Calculated properties

With PBEsol, we obtain for vacancy-compensated Sr-doped Pca2₁ ZrO2, Sr on 6.25% of cation sites and vacancies on 3.12% of O sites (epitaxially strained to the (001) plane of the polar phase at -2% biaxial strain, in its own lowest-energy orientation, single Zr30Sr2O62 SQS) (remark: not checked against measurements) a calculated E_gap (counting any defect levels) of 3.5 eV.
With r2SCAN, we obtain for an O atom (bonded to 1 Ga and 2 Zn; to 1 Ga and 3 Zn without the defect; 2.11 Å from the defect) at an O vacancy (charge +2; the missing O was bonded to 1 Ga and 3 Zn; nearest metals Zn at 2.1 Å, Ga at 2.3 Å, Zn at 2.5 Å, Zn at 2.7 Å and Zn at 2.9 Å) in gallium zinc oxide (amorphous, 1 Ga per 2 Zn) (remark: not checked against measurements; a learned potential made the glass; includes a lasting rearrangement of the glass; without the cell's charged background, about 0.2 eV higher per unit of positive charge; with the core hole its sign may differ) an initial-state chemical shift of the O 1s binding energy from its mean in the defect-free film of 0.36 eV and an O 1s binding energy shift without final-state effects, relative to the same atom in the absence of the defect of 0.27 eV.
Calculations on the reaction MoHCp(CO)3* → MoH(CO)3* + (Cp)* on Mo(110) precovered with 1.7 (Cp) per nm² (surface cell area 1.75 nm²) with harmonic transition-state theory on RPBE//rev-vdW-DF2 (remark: an adsorbed state may be short-lived; it may split as it lands; only an estimate, as no saddle converged; may be too fast, as any rise to the separated fragments isn't counted) yield a log10 of the forward rate constant in s⁻¹ at 200 °C of -23.5, a log10 of the forward rate constant in s⁻¹ at 300 °C of -17.3 and a log10 of the forward rate constant in s⁻¹ at 400 °C of -12.9.
Calculations on V_O near the a-Al2O3/a-SiO2 interface (in the amorphous Al2O3, 5.2 Å away from interface 1) with HSE06 (remark: one site in one model; shallow levels aren't counted; a nearby site is lower; a lower state of another sort isn't counted; includes a wider rearrangement of the stack; a lower structure may be missing) yield a stable charge state at the a-Al2O3 VBM of 2 e and a stable defect charge for the Fermi level at the bottom of the conduction band of amorphous Al2O3 of -2 e.
Calculations on a Zn atom (bonded to 4 O; 3.23 Å from the defect) at an O vacancy holding one H (charge -1; as H on metal; the missing O was bonded to 2 Ga and 1 Zn; nearest metals Ga at 1.5 Å, Ga at 1.5 Å, Zn at 2.1 Å, Zn at 3.5 Å and Zn at 3.6 Å) in amorphous In-Ga-Zn-O (In:Ga:Zn = 1:4:1) with r2SCAN (remark: not checked against measurements; a learned potential made the glass; metals trap two of the electrons, and in HSE06 such forms are almost never as stable as charge +1; without the cell's charged background, about 0.2 eV higher per unit of positive charge; with the core hole its sign may differ) yield an initial-state chemical shift of the Zn 1s binding energy from its mean in the defect-free film of -0.10 eV and a Zn 1s binding energy shift without final-state effects, relative to the same atom in the absence of the defect of -0.02 eV.
With rev-vdW-DF2, we obtain for MoO2Cl2 on an otherwise clean Nb(110) surface (adsorbed without dissociation, 0.81/nm²) (remark: partly dissociated, with a bond stretched by over 18%) a shortest bond from adsorbate Mo to surface Nb of 2.48 Å.
Calculations on the etch step (*N)2(*NH)SiH + H2O(g) → (*N)2SiH(OH)···*NH2 (H2O adding across the Si-N back bond (to *NH)) on Si-H/NH-terminated β-Si3N4(0001) at 6.0 and 6.0 nm⁻² respectively (1.50 nm² surface cell) with transition-state theory on HSE06-D3(BJ)//r2SCAN+rVV10 with a ωB97M-V cluster correction (remark: r2SCAN+rVV10 missed its lab check on barriers) yield a log10 reaction rate (s⁻¹ per free site, from gas, 1 Torr, 25 °C) of -20.0, a log10 reaction rate (s⁻¹ per free site, from gas, 1 Torr, 250 °C) of -10.7, a log10 reaction rate (s⁻¹ per free site, from gas, 1 Torr, 600 °C) of -5.7, a log base 10 of the per-second reaction rate constant of the adsorbed species at 25 °C of -15.1, a log base 10 of the per-second reaction rate constant of the adsorbed species at 250 °C of -3.7 and a log base 10 of the per-second reaction rate constant of the adsorbed species at 600 °C of 2.4.
With r2SCAN+rVV10, we obtain for a V adatom on Ir(111) (remark: this method missed its lab check on barriers) a surface migration energy by the hopping mechanism, easiest direction of 0.511 eV.
With r2SCAN+rVV10//rev-vdW-DF2, we obtain for Mo(PF3)6(ads) → Mo(PF3)5(ads) + PF3(ads) on Si-terminated MoSi2(112) (tetragonal phase) precovered with 3.6×10¹⁴ CH3 per cm² (surface cell area 1.65 nm²) (remark: the same calculation in rev-vdW-DF2 missed its lab check on clean surfaces' barriers; the barrier may be too high, as the path starts above the reactants' lowest state; only an estimate, as no saddle converged) an activation energy from the adsorbed reactant of 1.97 eV, an Ea,app (from the gas-phase reactant) of 1.31 eV and a change in apparent activation energy relative to the clean surface, both measured from the gas phase of 0.47 eV.
With r2SCAN molecular dynamics, we obtain for one impact of a neutral 35 eV Ar atom on bare (100)-oriented TiN surface (at normal incidence, lateral offsets 1.08 Å from N at the top and 1.12 Å from Ti 0.2 Å down from the top, surface at 0 K) (remark: not checked against measurements; one trajectory, not a mean) a no. of slab bonds still broken at the end of 0.00.
With HSE06 ΔSCF, we obtain for an N atom (bonded to 1 H at 1.03 Å and 2 Si at 1.72 to 1.75 Å; 2.5 Å from the defect's centre; 2.6 Å into the amorphous Si3N4 from the interface at the metal face (0001) of Al0.25Ga0.75N) at an N dangling bond (backed by two Si and one Ga) (charge 0; spin moment 1 μB; 1.1 Å into the amorphous Si3N4 from the interface at the metal face (0001) of Al0.25Ga0.75N) in a stack of Si3N4 on the polar faces of Al0.25Ga0.75N (remark: atoms' shifts narrowly missed their lab check; one small model of the interface; the mean of any spin-split line; includes this model's interface dipole) a ΔBE(N 1s) vs. the interior average of defect-free Al0.25Ga0.75N of 0.31 eV.
Calculations on a surface Ru atom (bonded to 9 Ru, and to C of the adsorbate; 0.1 Å above the adsorbate-free surface's top heavy atom) beside intact adsorbed Co(CO)3(NO) on adsorbate-free Ru (0001) facet (adsorbate coverage of 0.99 per nm²) with PBEsol ΔSCF on r2SCAN+rVV10 geometries (remark: its lab check passed, but had no case like this; partly dissociated, with a bond stretched by over 18%) yield a Ru 3d5/2 core-level binding energy relative to EF (calibrated against one experimental peak) of 279.75 eV and a Ru 3d5/2 core-level shift with respect to the substrate line of -0.24 eV.
Calculations on the reactant complex of the gas-phase ligand exchange SnCl2 + Si(CH3)3(N(CH3)2) → Sn(N(CH3)2)Cl + SiCl(CH3)3 (spin multiplicity 1) with ωB97X-D3(BJ) yield a scissile Sn–Cl bond distance of 2.40 Å, a Sn-Cl Mayer bond order (bond broken by the reaction) of 0.84, a scissile Si–N bond distance of 1.81 Å, a Si-N Mayer bond order (bond broken by the reaction) of 0.83, a tin–nitrogen distance for the bond that the reaction forms of 2.39 Å and a Mayer bond order (MBO) of the Sn–N bond created during the reaction of 0.35.
With r2SCAN with HSE06 band edges, we obtain for the Ge_Pb defect in lead zirconate in Pbam, no. 55 (4-fold oxygen-coordinated 4g site, mean bond distance 2.50 Å) a ZPL (h⁺ capture at q = -2) of 3.30 eV, a structural relaxation energy after a defect of charge -2 captures a hole of 0.89 eV, an average phonon energy for hole capture in charge state -2 of 44 meV, a lower limit on the Huang–Rhys factor for hole capture by a center of charge -2 of 20.0, a classical nonradiative hole-trapping barrier (defect charge -2 before capture) of 1.64 eV and a 300 K emission peak width (FWHM) for capture of a VBM hole by the -2 charge state of 0.56 eV.
Calculations on thermal ALD of Ni2Al3 on Al-terminated Ni2Al3(10-11) from Ni(dmap)2, then Al(CH3)3 (doses: 10 Pa for 2 s then 100 Pa for 10 s, with 5 s purges, dmap: 1-dimethylamino-2-propoxide) with a mean-field microkinetic model on optB88-vdW//rev-vdW-DF2 (worse than guessing on published processes) (remark: this model missed its lab check; growth from the precursor alone may be false; the precursor already loosens a ligand as it lands; the model has no sink for the precursor's carbon, so any that stays limits growth; saturation is unsure, as dense layers rebuild the surface; self-limited growth, with solid C favoured; not yet steady) yield a net growth per cycle of aluminum at a deposition temperature of 300 °C of 0.62 atoms/nm² and a net growth per cycle of nickel at a deposition temperature of 300 °C of 0.33 atoms/nm².
Calculations on the ligand transfer O* + NbCl5 → O-NbCl4* + Cl*, which hands Cl to a top Y atom (originally bonded to 5 O) on pristine bixbyite Y2O3(111) surface (1.94 nm² surface cell) with r2SCAN+rVV10 yield a Cl-Y separation at the saddle point (bond formed in the reaction) of 2.77 Å, a Nb-O separation at the saddle point (bond formed in the reaction) of 1.78 Å, a niobium-chlorine distance in the transition-state geometry, for the bond that breaks of 3.68 Å and a lower bound on the magnitude of the transition-state imaginary frequency of 71 cm-1.
Calculations on Al on B's site next to N on B's site in h-BN in P63/mmc (at the measured lattice, charge +1, spin 1/2, about C1 symmetry, nucleus: Al with 4 N at 1.74 to 2.04 Å, part of the defect, 2.75 Å from the atom with the most spin) with DD-PBE0 on HSE06 geometries yield a local spin population from Voronoi analysis of 0.013 electrons.
With PBEsol on r2SCAN+rVV10 geometries, we obtain for the short-circuited Mo(110)/Pca2_1-Hf0.5Zr0.5O2(001)/Mo(110) heterostructure (8 cation monolayers, chemically ordered alloy, epitaxially strained bcc Mo, ideal abrupt monodomain, nonpolar reference cubic fluorite, Ru substituted for the electrode metal in the plane next to the film at the top interface, P pointing toward the bottom, away from the top interface) (remark: not checked against measurements) a through-thickness electric field in the film (positive along P, negative against it) of -1.9 MV/cm.
With HSE06, we obtain for the Tc_Ti defect in rutile (titanium dioxide) (charge -2, spin 3/2, about Cs symmetry, nucleus: Ti with 6 O at 1.87 to 2.02 Å, 3.56 Å from the atom with the most spin) (remark: hardly checked against measurements for such a metal; this charge is never the stable one; the orbital term is left out, and may be large) an A_dip(⁴⁷Ti) (A∥ = A_iso + 2A_dip) of -0.46 MHz.
Calculations on the reaction AlH3(N(CH3)3)(g) + 1/2 [NiCl2]2(g) → NiAl(s) + N(CH3)3(g) + 1/2 H2(g) + 2 HCl(g) with r2SCAN+rVV10//rev-vdW-DF2 (remark: this method missed its lab check, putting depositions too far uphill) yield a reaction energy (electronic) of -1.82 eV, a Gibbs reaction energy at 200 °C, all gases at 1 bar each of -2.89 eV, a Gibbs reaction energy at 300 °C, all gases at 1 bar each of -3.10 eV and a Gibbs reaction energy at 400 °C, all gases at 1 bar each of -3.32 eV.
With r2SCAN, we obtain for vacancy-compensated Sc-doped Pca2₁ HfO2, Sc on 12.5% of cation sites and vacancies on 3.12% of O sites ((111) film with εxx = εyy = +2% in the film plane, one Hf28Sc4O62 SQS supercell, all polar units switched together via the tetragonal phase) (remark: the same calculation in r2SCAN+rVV10 missed its lab check; the tetragonal structure is distorted; real films switch at far lower fields) an Ec (intrinsic, max. path slope, forward) of 13.7 MV/cm and a homogeneous-switching coercive field from the path's steepest slope, backward of 21.8 MV/cm.
Calculations on the C_i–Ti_Si pair in 4H-silicon carbide in P6_3mc, no. 186 (4H polytype, charge -1, spin 1/2, on the quasi-cubic site of Si, about Cs symmetry, nucleus: Si with 4 C at 1.80 to 1.90 Å, 2.62 Å from the atom with the most spin, mean of 2 alike) with HSE06 (remark: the isotropic part lacks core polarization) yield an eigenvalue of A(²⁹Si) closest to zero of -131 MHz, a median-magnitude eigenvalue of A(²⁹Si) of -132 MHz and a silicon-29 hyperfine interaction along the principal axis of strongest coupling of -159 MHz.
Calculations on a capacitor at V = 0 (film: wurtzite Al0.75Y0.25N (0001), both electrodes: HfN (111) with N termination) (idealized single-domain stack with sharp interfaces, film of 8 cation planes with minority cations ordered in zigzag chains, its in-plane lattice imposed on HfN (NaCl prototype)) with RPBE on r2SCAN+rVV10 geometries (remark: the same calculation in HSE06 missed its lab check; an electrode reconstructed) yield an n-type Schottky barrier with polarisation pointing away from the interface of 2.18 eV, an electron Schottky barrier height with polarization pointing toward the interface of 1.44 eV, a hole SBH at the interface on the tail side of the polarization vector of 0.71 eV and a hole Schottky barrier height with polarization pointing toward the interface of 1.46 eV.
Calculations on an O atom (bonded to 1 In and 2 Ga at 1.85 to 2.18 Å) in indium gallium oxide (amorphous, 1 In per 1 Ga) (no defects, quench #7) with HSE06 on r2SCAN geometries (remark: such values missed their lab check; a learned potential made the glass; the sign means little, as η is near 1) yield a ¹⁷O quadrupolar coupling constant C_Q of 2.63 MHz.
Calculations on an ordered monolayer of the phosphonic acid C12H11O3P (R-PO(OH)2 → RPO3H* + H*, R = biphenyl-4-yl, H* on a surface anion) on unfunctionalized GaN(10-10) with r2SCAN+rVV10 on rev-vdW-DF2 geometries (remark: this kind of calculation missed its lab check; at one density or more, protons moved, so the layer isn't quite the equation's product) yield a molecular areal density of lowest energy per molecule (candidates 2.43, 3.04 and 4.06) of 3.04 molecules/nm².
With r2SCAN+rVV10, we obtain for one F atom on free-standing graphene with a divacancy rebuilt as three pentagons and three heptagons (remark: not checked against measurements; roughly relaxed, and needn't be a minimum or a saddle) an energy relative to the free atom held at the neck of the widest channel of 3.70 eV.
With PBEsol (partly with r2SCAN force constants) + T-matrix, we obtain for the B_Ga defect in indium gallium zinc oxide in R3m, no. 160 (ordered approximant, zero net defect charge) (remark: not checked against measurements; the real, disordered material conducts heat much less well) a lowest-lying phonon scattering resonance frequency, phase-shift derived, sharp or broad of 2.9 THz.
Calculations on a Zn atom (bonded to 4 O; 2.14 Å from the defect) at an O vacancy (charge +2; the missing O was bonded to 1 In, 1 Ga and 2 Zn; nearest metals Ga at 2.0 Å, Zn at 2.1 Å, Zn at 2.5 Å, In at 2.7 Å and Ga at 3.5 Å) in amorphous In-Ga-Zn oxide (In:Ga:Zn = 1:3:2) with r2SCAN (remark: such values missed their lab check; a learned potential made the glass; includes a lasting rearrangement of the glass) yield a C_Q(⁶⁷Zn) of 29.7 MHz and an electric-field-gradient (EFG) asymmetry η of 0.27.
With PBEsol, we obtain for wurtzite GaN co-doped with Ca (12.5% of cation sites) and Ge (12.5% of cation sites) (fully relaxed, one Ga36Ca6Ge6N48 SQS, uniform switching through the layered hexagonal (P6_3/mmc) structure) (remark: not checked against measurements) a transition-state energy for polarization switching, relative to the initial polar state of 370.3 meV per formula unit, an energy difference between the reversed and initial states at fixed dopant positions of -2.7 meV per formula unit and a c-axis spontaneous polarization, half the polarization change on switching of 127.3 μC/cm².
Calculations on diffusion of the O self-interstitial along the Σ13 (510)[001] symmetric tilt grain boundary in rock-salt MgO (charge 0) with DD-PBE0 (remark: the same calculation in r2SCAN missed its lab check; not relaxed in its magnetic state; a lower path may exist) yield a migration barrier along [001] of 1.86 eV, a lowest activation energy for migration along the boundary minus that in the bulk of 0.15 eV and a migration barrier in the easiest direction minus the bulk's, plus the segregation energy of -2.03 eV.
With HSE06 at r2SCAN's lattice, we obtain for N on Se's site in zinc-blende ZnSe in F-43m (charge -1, Td symmetry, local vibrational mode: the only one, 3-fold degenerate) a harmonic frequency calculated in the 64-atom host supercell with one k-point of 553 cm-1.
Calculations on the Ni_i–Sn_Si pair in silicon-I (charge +1, spin 1/2, about Cs symmetry, nucleus: Sn with 4 Si at 2.51 to 2.66 Å and 1 Ni at 2.52 Å, part of the defect, 2.52 Å from the atom with the most spin) with PBEsol on HSE06 geometries (remark: sensitive to the k-mesh) yield a local spin population from Voronoi analysis of 0.053 electrons.